Computed values

According to vdW-DF2, La3Cu2Ge4 (C2/m) (+2.4% uniaxial strain along [100]) has an electronic density of states near the Fermi level (within about 0.2 eV) of 0.473 states/eV per atom.